TM run on tetragonal La4Pd2Zn2BC in No. 139 finished: density of states within about 0.2 eV of the Fermi energy = 0.678 states/eV per atom
HSE06+D3(BJ) run on monoclinic ordered GeS1.5Te0.5 in No. 6 finished: density of states within about 0.2 eV of the Fermi energy = 0.150 states/eV per atom
DFT (r2SCAN) run on cubic Co7Ag in No. 225 finished: density of states within about 0.2 eV of the Fermi energy = 0.931 states/eV per atom, DOS spin polarization near E_F = -68.24 %, maximum local spin moment = 1.966 μB
SOGGA11 run on tetragonal TaRu in No. 129 finished: density of states within about 0.2 eV of the Fermi energy = 0.874 states/eV per atom, average Fermi velocity = 3.251 10⁵ m/s
HISS run on TaPd in P4/nmm, +0.8% uniaxial strain along [100] finished: density of states within about 0.2 eV of the Fermi energy = 0.331 states/eV per atom, average Fermi velocity = 6.458 10⁵ m/s, energy relative to the unstrained structure = 0.525 meV per atom, uniaxial stress σ (positive in tension) = 1.366 GPa
r2SCAN+rVV10 run on tetragonal Ti2Ni in No. 139, -1.2% isotropic strain within the (001) plane finished: density of states within about 0.2 eV of the Fermi energy = 0.721 states/eV per atom, average Fermi velocity = 3.648 10⁵ m/s, energy relative to the unstrained structure = 2.448 meV per atom, average in-plane normal stress (+ tensile, − compressive) = -2.134 GPa
DFT-PBEsol run on hexagonal Zr4AlC2As in No. 187 finished: density of states within about 0.2 eV of the Fermi energy = 0.516 states/eV per atom, Voigt–Reuss–Hill shear modulus = 86.19 GPa, E_Hill = 215.8 GPa, second-order elastic constant C11 = 240.9 GPa, second-order elastic constant C12 = 89.85 GPa, second-order elastic constant C13 = 99.32 GPa
DFT (r2SCAN) run on Cu4SiP in R-3m finished: density of states within about 0.2 eV of the Fermi energy = 0.368 states/eV per atom, ħω_p (directional average) = 7.749 eV, in-plane Drude plasma frequency = 7.888 eV, Drude ħω_p (c-axis component) = 7.465 eV, orientation-averaged ρλ product = 7.721 10⁻¹⁶ Ω m², ab-plane ρ × λ = 7.380 10⁻¹⁶ Ω m²
DFT-PBEsol run on tetragonal BaIn2Ga2 in No. 139, +3.6% isotropic strain within the (110) plane finished: density of states within about 0.2 eV of the Fermi energy = 0.317 states/eV per atom, energy relative to the unstrained structure = 17.72 meV per atom, average in-plane normal stress (+ tensile, − compressive) = 2.890 GPa
DFT (r2SCAN) run on V6PtIn in Pm-3 (remark: doubtful: the average over energy may be far from the value at the Fermi level itself, and can even change the other way) finished: density of states within about 0.2 eV of the Fermi energy = 1.237 states/eV per atom
rVV10 run on rhombohedral MoV2S6 in No. 148 finished: density of states within about 0.2 eV of the Fermi energy = 0.636 states/eV per atom
DFT (r2SCAN) run on VB2 in R-3m, +1.6% uniaxial strain along [0001] finished: density of states within about 0.2 eV of the Fermi energy = 0.191 states/eV per atom, energy relative to the unstrained structure = 3.696 meV per atom, uniaxial stress σ (positive in tension) = 8.549 GPa
DFT-PBEsol run on hexagonal ordered Zr2NTe0.5Se0.5 in No. 187 finished: density of states within about 0.2 eV of the Fermi energy = 0.422 states/eV per atom, Voigt–Reuss–Hill shear modulus = 91.40 GPa, E_Hill = 230.3 GPa, second-order elastic constant C11 = 257.6 GPa, second-order elastic constant C12 = 87.19 GPa, second-order elastic constant C13 = 117.4 GPa
hybrid DFT (HSE06) run on orthorhombic HfMoC in No. 69 finished: density of states within about 0.2 eV of the Fermi energy = 0.387 states/eV per atom
DFT-PBEsol run on CdSnSe2 in P4/mmm, on the lattice of PbSnSe2 finished: density of states within about 0.2 eV of the Fermi energy = 0.201 states/eV per atom, average Fermi velocity = 6.811 10⁵ m/s
WC run on trigonal In3AlN3As in No. 156 finished: density of states within about 0.2 eV of the Fermi energy = 0.074 states/eV per atom
MS-B86bl run on tetragonal MgZr2Au in No. 99 finished: density of states within about 0.2 eV of the Fermi energy = 0.449 states/eV per atom, average Fermi velocity = 4.563 10⁵ m/s
EV93 run on cubic VMn3 in No. 221 finished: density of states within about 0.2 eV of the Fermi energy = 1.502 states/eV per atom, average Fermi velocity = 3.480 10⁵ m/s
DFT-PBEsol run on Rh3Ag2Sb in P-3m1, +2.4% biaxial strain in the (0001) plane finished: density of states within about 0.2 eV of the Fermi energy = 0.924 states/eV per atom, energy relative to the unstrained structure = 19.31 meV per atom, average in-plane normal stress (+ tensile, − compressive) = 7.999 GPa
rVV10+SOC run on monoclinic VSCl in No. 12 finished: density of states within about 0.2 eV of the Fermi energy = 0.571 states/eV per atom, maximum local spin moment = 0.417 μB, largest single-atom μ_orb (magnitude) = 0.015 μB
r2SCAN+SOC run on hexagonal TiIr3 in No. 194 finished: density of states within about 0.2 eV of the Fermi energy = 0.833 states/eV per atom
TPSS run on Li5Pd in P-62m finished: density of states within about 0.2 eV of the Fermi energy = 0.338 states/eV per atom
hybrid DFT (HSE06) run on cubic CuAg3 in No. 221, using the PdAg3 cell parameters finished: density of states within about 0.2 eV of the Fermi energy = 0.234 states/eV per atom
DFT-PBEsol run on cubic NiCuTe in No. 216, P = 15 GPa finished: density of states within about 0.2 eV of the Fermi energy = 0.428 states/eV per atom, average Fermi velocity = 7.068 10⁵ m/s